r2SCAN run on Er1 H1 O1 in F-43m finished: volume = 12 Å³ per atom
r2SCAN+rVV10 run on C10H9NO2Se in P-1 finished: electron density of states mass = 10 m_e, effective density of conduction states at 300 K = 8.4e+20 per cm³, distance to the next conduction band = 0.13 eV, hole mass = 4.9 m_e, hole density of states mass = 4.8 m_e, effective density of valence states at 300 K = 2.7e+20 per cm³
HSE06 run on intermetallic Cs3PbBi2 in Ibam finished: calculated band gap = 0.0 eV
r2SCAN run on PtF4 (platinum tetrafluoride) in Fdd2 finished: mean electron effective mass = 6.20 electron masses